Calculated properties

At the DFT-LDA level, the neutral Rb self-interstitial (Rb_i) in hexagonal rubidium hexafluorogermanate in P63mc (supercell of 36 atoms) shows a computed maximum gap around the Fermi energy of 5.024 eV and a computed HOMO-LUMO energy gap ΔEHL of 0.000 eV.
According to DFT (PBEsol), substitutional Cd on the Sn site (Cd_Sn) in lanthanum stannate pyrochlore (1 out of 8) has a net μ_spin per cell of 2 μ_B and a largest atomic spin magnetic moment of 0.229 μ_B.
According to HSE06+D3(BJ), a neutral P vacancy (V_P) (site 2 of 5) in SbP5 in Cm (60-atom simulation cell, Sb-rich chemical potentials) (remark: doubtful: it includes the strain energy of another functional's geometry) has an energy of formation of 1.76 eV.
According to HSE06 hybrid DFT, the (110) surface of Hf3CuC in Cmcm (9.5 Å film) (remark: doubtful: it includes the strain energy of another functional's geometry) has a specific surface energy of 2.43 J/m².
According to vdW-DF3-opt1, the (100) surface of Ta2WB2 in P4/mbm (12.1 Å film) has a vacuum work function of 4.51 eV.
At the DFT (PBEsol) level, ZrMnP in Pnma shows a density of states within about 0.4 eV of the Fermi energy of 0.543 states/eV per atom, a spin polarization near EF of -22.47 % and a largest atomic spin magnetic moment of 1.866 μ_B.
At the DFT-LDA level, substitutional Li on the Al site (Li_Al) in 2H delafossite silver aluminium oxide (1 out of 8) (remark: doubtful: the moment doesn't fit the electron count, so bands are partly filled on this k-mesh) shows a computed maximum gap around the Fermi energy of 1.546 eV and a computed HOMO-LUMO energy gap ΔEHL of 0.000 eV. In the lab, undoped AgAlO2 (β, cristobalite type) shows a band gap of 2.95 eV.
At the r2SCAN meta-GGA level, substitutional Ru on the Co site (Ru_Co) (site 3 of 3) in WCo3 in I4/mmm (1 out of 24) shows a density of states within about 0.4 eV of the Fermi energy of 0.663 states/eV per atom, a spin polarization near EF of -17.62 %, a net μ_spin per cell of 12.65 μ_B and a largest atomic spin magnetic moment of 1.277 μ_B.
At the r2SCAN+D3(BJ) level, a nanosheet of V2Sn2S3Se5 in Cm (N = 2 layers) (remark: doubtful) shows a cleavage energy of 0.37 J/m².
According to HSE06 hybrid DFT, a nanosheet of BiInSb2Te6 (remark: doubtful) has an electron affinity of 4.71 eV.
At the DFT (PBEsol) level, Cd2HgO3 (11-20) in R-3m (thickness t = 3.4 Å) shows an ionization potential (IP) of 5.56 eV.
According to DFT (PBEsol), PdNiZnIn (110) in F-43m (thickness t = 6.5 Å) has a specific surface energy of 1.20 J/m².
At the PET-OMat-S (machine-learned potential) level, a neutral Zr vacancy (6-fold site) in Zr3N4 in R-3m (28-atom cell, N-rich) shows an energy of formation of 5.83 eV.
At the DFT (PBEsol) level, ScHfP2 (10-10) in R-3m (thickness t = 6.4 Å) shows a density of states within about 0.2 eV of the Fermi energy of 0.703 states/eV per atom.
At the DD-r2SCANH level, a neutral O vacancy (site 5 of 8) in TiGeO4 in Cm (36-atom cell) shows a computed maximum gap around the Fermi energy of 3.564 eV and a computed HOMO-LUMO energy gap ΔEHL of 3.564 eV.
At the DFT (PBEsol) level, Ca2NiAgC in P4/mmm shows an elastic constant C33 of 280.2 GPa, an elastic constant C44 of 24.26 GPa and an isotropic Poisson ratio (VRH) of 0.267.
According to r2SCAN+rVV10, Pb substituting for Al (site 1 of 5) in Al5PSb4 in R3m (1 in 20) (remark: doubtful: the moment doesn't fit the electron count, so bands are partly filled on this k-mesh) has a net μ_spin per cell of 0.556 μ_B and a largest atomic spin magnetic moment of 0.081 μ_B.
At the r2SCAN meta-GGA level, the (001) surface of Au3Ag2In2 in P-1 (13.2 Å film) shows a computed energy gap of 0.00 eV.
According to r2SCAN meta-GGA, Ru4Ni (001) in Immm (thickness t = 19.6 Å) has a density of states within about 0.2 eV of the Fermi energy of 0.979 states/eV per atom.
According to SevenNet-0 (machine-learned potential), RbMgAgTe2 (100) in I-4m2 (thickness t = 13.4 Å) (remark: doubtful: the cells may differ in a second way, such as a distortion that only some of them made, so their differences needn't come from the stated change) has a specific surface energy of 0.20 J/m².
At the DFT (PBEsol) level, the (100) surface of YFe4Si2 in P42/mnm (3.5 Å film) shows a specific surface energy of 2.49 J/m².
According to MACE-MPA-0 (machine-learned potential), a neutral O vacancy (V_O) (next to 1 Ca and 1 Sn) in Ba3CaSn2O9 in P-3m1 (30-atom supercell, elemental reference states) has an energy of formation of 0.06 eV.
At the TPSS level, Al2AsBi (110) in I-42d (thickness t = 6.4 Å) shows a vacuum work function of 4.78 eV.
At the PBEsol+DMFT level, Nb5V3C3N5 in P3m1 shows a max. long-lived d moment (PM state) of 0.236 μ_B and a largest unscreened (instantaneous) d-shell local moment of 1.739 μ_B.
At the DFT (PBEsol) level, Y3Pd8Au in Cm shows a lattice parameter a of 9.176 Å, a b-axis length of 15.90 Å and a c lattice constant of 9.235 Å.
According to HSE06 hybrid DFT, a neutral Ba vacancy (next to 3 Se and 4 Te) in BaTeSe in Imm2 (36-atom cell) has a density of states within about 0.4 eV of the Fermi energy of 0.195 states/eV per atom.
At the WC level, Pt substituting for Ti in Ti2Ag in I4/mmm (1 in 18) shows a density of states within about 0.4 eV of the Fermi energy of 0.898 states/eV per atom.
According to r2SCAN meta-GGA, dibarium silicide (001) in Pnma (thickness t = 10.0 Å) has an electron affinity of 1.74 eV.
According to HSE06 hybrid DFT, CaRu2SO5 in Cm has a computed energy gap of 0.00 eV.
At the DFT-LDA level, Y2MnSe4 in I41/amd shows a largest atomic spin magnetic moment of 4.684 μ_B.
At the r2SCAN meta-GGA level, the (100) surface of AgVF6 in C2/m (11.8 Å film) shows an ionization potential (IP) of 7.64 eV.
At the HSE06 hybrid DFT level, Y8SbTe4Se3 in R-3m shows a density of states within about 0.4 eV of the Fermi energy of 0.366 states/eV per atom.